Calculated properties

| Formula | Space group | System | Method | Remark | Result |
|---|---|---|---|---|---|
| three-step thermal ALD of CoSi2 on Co,Si-terminated CoSi2 (110) with Co(N,N'-dimethylacetamidinate)2 first, SiH4 second and H2 third | - | doses: 10 Pa for 2 s then 100 Pa for 10 s then 100 Pa for 10 s, with 5 s purges, Me-amd: N,N'-dimethylacetamidinate | a mean-field microkinetic model on rev-vdW-DF2 (worse than guessing on published processes) | this model missed its lab check; the model has no sink for the precursor's carbon, so any that stays limits growth; the precursor may go on decomposing, so the real window may end far lower; the film may be impure | ALD window lower temperature limit, 50–400 °C scan 300 °C |
| N2O(ads) on CO-precovered Rh(111) with a CO areal density of 9.9 × 10^14 cm⁻² | - | 1.01 nm² cell | rev-vdW-DF2 | - | q_Bader(ads) 0.01 e; Δφ on adsorption -0.23 eV; highest-frequency harmonic mode of the adsorbate 2348 cm-1 |
| bare GaN(10-10) | - | reaction H2 → H* + H* (dissociative adsorption), 0.99 nm² cell | HSE06-D3(BJ)//r2SCAN+rVV10 | not checked against measurements | E_ads before reaction (negative = bound) -0.20 eV; reaction energy relative to the separated reactants -1.52 eV; product energy referenced to the separated reactants, at the energetically preferred site found -2.01 eV |
| Si0.5Ge0.5(100) with every Si–Ge dimer saturated by OH (on Si) and H (on Ge), adjacent dimers in a row oppositely oriented | - | surface Ge atom (bonded to H, Si and Ge, and to Ru of the adsorbate; 1.4 Å below the adsorbate-free surface's top heavy atom) beside reacted RuO4 (split into O2Ru (on Ge and Si), O (on Si) and O (on Ge and Si)), coverage 0.82 per nm² | PBEsol ΔSCF on r2SCAN+rVV10 geometries | its lab check passed, but had no case like this; one random arrangement of the alloy; a 3p hole stands in for the 3d one; other products may be lower | Ge 3d5/2 BE (vs. E_vac of the adsorbate-free surface, one-point calibration to experiment) 33.46 eV; Ge 3d5/2 core-level shift with respect to the substrate line 0.09 eV |
| Si–Si bond oxidation by ClO⁻ in water at a SiH2-Si edge site of the H-capped Si10 cage cluster modeling Si(100) | - | 3 further explicit waters, etchant at 1 mol/L, multistep oxidation | r2SCAN-D4/SMD//B3LYP-D4 | this method missed its lab check; the change with temperature is unreliable; only the oxidant's O transfer was searched, and its Cl transfer may be much faster | log10 of the Eyring rate constant per bond (s⁻¹) at 80 °C and 1 M etchant 4.9 |
| gas-phase ligand exchange Sc(Me-amd)Cp2 + SiH3N(CH3)2 → Sc(N(CH3)2)Cp2 + SiH3N(C(CH3)(NCH3))(CH3) | - | Me-amd: N,N'-dimethylacetamidinate | PW6B95-D3(BJ)//ωB97X-D3(BJ) | not checked against measurements | enthalpy of the singlet transition state for step 2 of 2 relative to the separated reactants at 298 K 50.0 kJ mol⁻¹ |
| Ta substituting for Co at the coincidence interface of Si-terminated CoSi2(111) with N-terminated WC-type TaN(0001) | - | substituting for Co 0.7 Å from the interface plane, one solute atom per 0.86 nm², matched at 7:12 surface cells, rotated by 10.9°, TaN strained by -2.2% and -2.2% | DFT (r2SCAN) | not checked against measurements; an idealized interface, with no sites tried inside the TaN; may depend strongly on the coverage; a lower structure may exist; the clean interface may be only metastable; the solute relaxes over 1 Å off that site | segregation energy from its most stable form, off the lattice sites beside an empty Co site, in bulk CoSi2 (negative if bound) -3.31 eV |
| tetragonal BaTiO3 | P4mm | substitutional Gd on the Ba site | DFT (r2SCAN) | the perfect host is probably unstable at 0 K | Bader charge of the Gd atom in charge state +1 2.23 e |
| 2H-MoSe2 | - | substitutional Bi on the Mo site | r2SCAN+rVV10 | the spin is unsure | number of unpaired electrons in the +1 charge state 2; number of unpaired electrons in the -2 charge state 1; Bi site-projected magnetic moment inside the PAW augmentation sphere, defect charge +1 0.01 μB; Bi site-projected magnetic moment inside the PAW augmentation sphere, defect charge -2 0.01 μB |
| α-quartz SiO2 | P3221 | B on Si's site next to P on Si's site, net spin 1 μB at charge -1 and 0 μB at charge -2, in a metastable form at charge -2 | DD-r2SCAN | one charge is never the lowest (negative U); the pair isn't bound at some charges; such values missed their lab check | Franck–Condon relaxation energy in charge state -1 after a vertical transition from charge state -2 2.55 eV; Franck–Condon relaxation energy in charge state -2 after a vertical transition from charge state -1 2.54 eV |
| Hf2Si | I4/mcm | C on Si's site near Si on Hf's site | LAK + defect scattering theory | not checked against measurements | direction-averaged residual resistivity per atomic percent in the dilute limit 42.8 μΩ cm per at.% |
| amorphous indium gallium zinc oxide with an atomic ratio of In:Ga:Zn = 1:3:6 | - | O atom (bonded to 1 In, 1 Ga and 2 Zn; 3.23 Å from the defect) at interstitial H (charge -1; as H on metal; nearest metals Zn at 1.6 Å, In at 2.2 Å, Zn at 2.6 Å, Ga at 2.7 Å and Ga at 3.1 Å) | HSE06 on r2SCAN geometries | such values missed their lab check; a learned potential made the glass; usually not the lowest form at this charge; includes a lasting rearrangement of the glass; the sign means little, as η is near 1 | oxygen-17 quadrupolar coupling C_Q 2.36 MHz |
| ordered Mg0.125Zn0.875Se | F-43m | substitutional Pt on the Zn site, an ordered alloy, on the 4b site with 4 Se neighbours at a mean 2.47 Å | DD-RSH-CAM | spin-orbit coupling matters here, and is left out; less sure for a partly filled d or f shell; a charge may not be stable | (−1/−2) level relative to the valence band maximum 3.02 eV; (−1/−2) level's depth below the conduction band minimum 0.18 eV |
| Ni3Al | Pm-3m | random distribution of aluminum vacancies, 5.8 per 100 lattice sites, or 23% of the Al sites, begun with parallel moments | DFT (PBEsol) | any ferromagnetism of this host is weak, and may not be real | Fermi-level DOS per atom 0.89 states/(eV atom) |
| GaAs | F-43m | As vacancy sitting at the As core of the perfect 60° dislocation, Burgers vector 1/2⟨110⟩, line along ⟨110⟩, glide plane (111), core structure: glide set, with a 5/7 ring and a single period, one defect per 16.0 Å of line | DFT (r2SCAN) | not checked against measurements | +1/-1 charge-state transition energy in the bulk crystal, away from the dislocation, referenced to the bulk valence band edge 0.57 eV; -1/-3 charge-state transition energy in the bulk crystal, away from the dislocation, referenced to the bulk valence band edge 0.81 eV |
| hexagonal La2O3 | P-3m1 | substitutional Al on the La site | DD-RSH-CAM | - | d_min(Al–O), q = +3 1.76 angstrom; aluminum displacement from the lattice site in the +3 charge state 0.62 angstrom; d_min(Al–O), q = +2 1.75 angstrom; aluminum displacement from the lattice site in the +2 charge state 0.63 angstrom; d_min(Al–O), q = 0 1.78 angstrom; aluminum displacement from the lattice site in the 0 charge state 0.87 angstrom |
| wurtzite AlN | P63mc | pair made of substitutional Li on the Al site and substitutional Ti on the Al site, charge +1, spin 1, about C1 symmetry, nucleus: N with 3 Al at 1.89 to 1.90 Å and 1 Li at 2.28 Å, 3.45 Å from the atom with the most spin | r2SCAN on HSE06 geometries | the ground state is unsure; in a test radical the isotropic part was over 25% off the all-electron value | isotropic ¹⁴N hfcc 19.8 MHz; dipolar hyperfine coupling T of ¹⁴N (A∥ = A_iso + 2T) 15.9 MHz |
| otherwise clean InN(11-20) | - | reaction H2O(g) + H* → OH* + H2(g) (exchange with a surface group; the molecule's H atom bonds to the surface group's H atom, and the rest of the molecule stays on the surface) at a surface In atom, 1.40 nm² cell | r2SCAN+rVV10 | - | ΔE_ZPE of adsorption, prior to reaction 0.10 eV; zero-point vibrational energy (ZPVE) correction to the reaction energy between separated reactants and separated products -0.11 eV |
| β-Ga2O3 | - | substitutional Cr on the Ga site, charge +3, on the Ga site with 4 O at 1.84 to 1.87 Å, atom: Ga with 4 O at 1.81 to 1.98 Å, 3.1 Å from the defect | DFT (r2SCAN) | - | ground-state partial charge on gallium from Bader analysis 1.92 e; defect-induced change in the Bader charge on gallium 0.01 e |
| Ni(111) with one atom added on the surface | - | added Ni atom (originally bonded to 3 Ni) carrying 3 PF3, 1.30 nm² cell | r2SCAN+rVV10 | a state may be metastable | Bader atomic charge of Ni -0.04 e; combined Bader charge of the ligands -0.28 e; distance the Ni atom is displaced outwards 0.26 angstrom; shortest Ni-surface bond distance, d_min 2.47 angstrom; residual coordination number of the Ni atom to the surface 3 |
| α-Al2O3 | - | substitutional Zr on the Al site, neutral, 1 unpaired electron, 1e20 defects/cm³, averaged over directions | r2SCAN + T-matrix and Boltzmann transport | this method missed its lab check; leaves out scattering by the defect's spin or reorientation | relative decrease in lattice thermal conductivity κ_L at 300 K 31 %; increase in thermal resistivity at 300 K 11 m K/kW |
| interstitial H near the interface of amorphous SiO2 on β-Ga2O3(-201) | - | 5.2 Å into the β-Ga2O3 from interface 1, bonded to 1 O at charge +1, bonded to 1 Ga at charge -1 | hybrid DFT (HSE06) | one site in one model | integrated spin density in charge state -1 0.00 μB; d(H–Ga), shortest bond of the H atom, q = -1 1.533 angstrom; partial charge of the hydrogen atom from intrinsic atomic orbitals, charge state -1 -0.15 e |
| V_In + 2 H near the a-HfO2/a-In2O3 interface | - | 0.8 Å into the amorphous In2O3 from interface 1 | HISS | one site in one model; includes a wider rearrangement of the stack; involves a charge at which the stack's own anions bond to each other; the same calculation in HSE06 missed its lab check | thermodynamic transition level ε(+4/+3) relative to the valence band maximum of amorphous In2O3 1.39 eV; thermodynamic transition level ε(+3/+1) relative to the valence band maximum of amorphous In2O3 1.61 eV; thermodynamic transition level ε(+3/0) relative to the valence band maximum of amorphous In2O3 1.74 eV |
| unpassivated Ge(100) p(2×2) surface with buckled dimers | - | reaction H2 → H* + H* (dissociative adsorption), 1.28 nm² cell | rev-vdW-DF2//r2SCAN+rVV10 | not checked against measurements | E_ads before reaction (negative = bound) -0.05 eV; reaction energy relative to the separated reactants -0.66 eV; product energy referenced to the separated reactants, at the energetically preferred site found -0.83 eV |
| Cu3Al | Pmmn | freestanding nanowire (growth direction [100], diameter 0.76 nm), with the a axis shorter than b, 16 atoms per repeat, as Al4Cu12 | PBEsol on rescaled r2SCAN geometries | - | Fermi-level DOS per atom 0.237 states/(eV atom) |
| NiAl | Pm-3m | Y diffusion by exchange with a vacancy, starting from Y on Ni's site and a vacancy of Ni, whose lowest pair has Y moved to Al's site | PBEsol on r2SCAN geometries | the same calculation in r2SCAN missed its lab check; may not be converged with the cell's size; an upper bound | Q at fixed vacancy concentration 2.14 eV |
| one Ta atom on free-standing pristine monolayer 1H-MoS2, at 4% biaxial tension | - | - | RPBE on r2SCAN+rVV10 geometries | not checked against measurements; a trap on the path costs more to leave; the highest hop lies on one face, not in the crossing; assumes that the spin changes freely | trans-sheet penetration energy barrier measured from the as-landed position 1.03 eV |
| amorphous indium gallium zinc oxide with an atomic ratio of In:Ga:Zn = 1:4:1 | - | O atom (bonded to 3 Ga; 3.35 Å from the defect) at an O vacancy holding one H (charge +1; as H on metal; the missing O was bonded to 1 In and 2 Ga; nearest metals Ga at 2.1 Å, In at 2.5 Å, Ga at 2.6 Å, Ga at 3.2 Å and Ga at 3.4 Å) | DFT (r2SCAN) | not checked against measurements; a learned potential made the glass; without the cell's charged background, about 0.2 eV higher per unit of positive charge; with the core hole its sign may differ | O 1s binding energy shift without final-state effects, relative to the O average in the defect-free film -0.32 eV; O 1s binding energy shift in the initial-state approximation, relative to the same atom without the defect 0.10 eV |
| HfO2/Ge(001) interface | - | O atom (bonded to 2 Hf at 1.95 to 2.01 Å with an angle of 166°; 3.6 Å from the defect's centre; 2.5 Å into the amorphous HfO2 from the interface) at a Ge dangling bond (backed by two Ge and one O) with added Cl (charge 0; 0.1 Å into the amorphous HfO2 from the interface) in a stack | PBEsol ΔSCF on HSE06 geometries | atoms' shifts narrowly missed their lab check; one small model of the interface | defect-induced shift in the O 1s binding energy of the same atom -0.37 eV; O 1s chemical shift due to initial-state effects, relative to the same atom in the defect-free system -0.28 eV; final-state component of the O 1s CLS vs. the same atom in the defect-free cell -0.09 eV |
| clean Au(111) | - | ordered monolayer of the sulfonic acid C8H18O3S (R-SO3H → RSO3* + ½ H2, R = octyl), 4.58 molecules per nm², 1 per cell | rev-vdW-DF2 | this kind of calculation missed its lab check; without the herringbone reconstruction | film thickness from the topmost atom of the uncoated substrate to the topmost atom of the monolayer, ignoring hydrogen 11.3 angstrom |
| cation-codoped polar orthorhombic ZrO2 containing Mg (3.12% of cation sites) and Mo (3.12% of cation sites) | - | stress-free, one quasi-random Zr30MgMoO64 cell, uniform polarization reversal with the polar and spacer layers swapping roles | DFT (PBEsol) | not checked against measurements | ΔE between final and initial polarization states, E_final − E_initial, with dopants kept on their original sites -1.2 meV per formula unit; P_s along c (ΔP/2) 53.1 μC/cm2 |
| bond-breaking step MoF6* → MoF5* + fluorine adatom on molybdenum (110) with a preadsorbed CH3 density of 3.6 nm⁻² | - | 1.12 nm² cell | harmonic transition-state theory on r2SCAN+rVV10//rev-vdW-DF2 | the same calculation in rev-vdW-DF2 missed its lab check on clean surfaces' barriers; any barrier to entering the layer is left out; the saddle is mainly another motion than the bond's breaking; may be too fast, as any rise to the separated fragments isn't counted; further bonds break past the saddle | log10(reaction probability per collision from the gas) at 300 °C, site blocking by the layer ignored 0.0 |